* Cs2KErF6 (space group I4/m): r2SCAN meta-GGA hole mass (in the ab plane) 21 m_e, hole mass (along c) 28 m_e